First-principles data

* RuRbO3 (R-3): r²SCAN+rVV10 net magnetic moment μ 0.00 μB per atom
* Pd2Se3S (P-1): r²SCAN+rVV10 net magnetic moment μ 0.00 μB per atom
* V2WBr12 (P-31m): r²SCAN+U+rVV10 (remark: the magnetic order is undecided) net magnetic moment μ 0.27 μB per atom
* BaB2O4 (C2/c): r²SCAN+rVV10 net magnetic moment μ 0.00 μB per atom
* CsKMn3S4 (C2/m): r2SCAN meta-GGA net magnetic moment μ 0.00 μB per atom
* RuSrN2 (P4/mmm): r2SCAN meta-GGA net magnetic moment μ 0.00 μB per atom
* Al8SmSr (P4/mmm): r2SCAN meta-GGA (remark: 4f moments left out) net magnetic moment μ 0.00 μB per atom
* PNH2Br3 (P1): r²SCAN+D4 net magnetic moment μ 0.00 μB per atom
* InSiI5 (P-1): r²SCAN+rVV10 net magnetic moment μ 0.00 μB per atom
* sulvanite Cu3NbSe4 (P-43m): r²SCANh net magnetic moment μ 0.00 μB per atom
* SnPdF6 (R-3): HSE06 hybrid DFT net magnetic moment μ 0.00 μB per atom
* AlSc3O6 (Ia-3): r²SCANh net magnetic moment μ 0.00 μB per atom
* proustite (Ag3AsS3): r2SCAN meta-GGA net magnetic moment μ 0.00 μB per atom
* Al4Pt2Ni3Rb (R-3m): r2SCAN meta-GGA net magnetic moment μ 0.00 μB per atom
* Ni16Mn6Si7 (Fm-3m): r2SCAN meta-GGA net magnetic moment μ 0.00 μB per atom
* CsSbTe3 (P21/c): r²SCAN+rVV10 net magnetic moment μ 0.00 μB per atom
* Ni3C14Te6 (P-3): r²SCAN+rVV10 net magnetic moment μ 0.00 μB per atom
* Ti2AsTe2 (P-3m1): r²SCAN+D4 net magnetic moment μ 0.00 μB per atom
* PaInCeO6 (Cmcm): r²SCAN+U net magnetic moment μ 0.00 μB per atom
* BaInS2Cl (Pmc21): r²SCAN+rVV10 net magnetic moment μ 0.00 μB per atom
* CoBaO2 (C2/c): r2SCAN meta-GGA net magnetic moment μ 0.00 μB per atom
* HfLiRbF6 (F-43m): r2SCAN meta-GGA net magnetic moment μ 0.00 μB per atom
* HgRbCl3 (Pm-3m): r²SCAN+rVV10 net magnetic moment μ 0.00 μB per atom
* Au2O3 (Fdd2): DFT (PBE) net magnetic moment μ 0.00 μB per atom
* PdSrF4 (I4/mcm): r2SCAN meta-GGA net magnetic moment μ 0.00 μB per atom
* Mn3Al2B3O12 (Ia-3d): r²SCAN+U (remark: the magnetic order is undecided) net magnetic moment μ 0.60 μB per atom
* Lu2KF7 (Cmmm): DFT (PBE) net magnetic moment μ 0.00 μB per atom
* ZnOsSc (Cmcm): r2SCAN meta-GGA net magnetic moment μ 0.00 μB per atom
* TcFeF7 (Cm): r²SCAN+U net magnetic moment μ 0.22 μB per atom
* CuSeS8 (C2): DFT (PBE) net magnetic moment μ 0.00 μB per atom
* BeCo2 (I4/mcm): DFT (PBE) net magnetic moment μ 0.87 μB per atom
* Al(SeO3)Cl·6H2O (R3): r²SCAN+rVV10 net magnetic moment μ 0.00 μB per atom